Crystal & Space group & System & Theory & Theoretical energy band gap [eV] \\
\hline
AlIr$_2$TaCa & I$\bar{4}$m2 & - & DFT-HSE06 & 0.00 \\
Zn$_{10}$AuPd & C2/m & - & HISS & 0.00 \\
ordered YNaSTe$_{0.5}$Se$_{0.5}$ & Amm2 & - & DD-r²SCANH & 2.48 \\
CsPbCl3 & R-3c & on the lattice of CsPbBr3 & DFT-HSE06 & 3.37 \\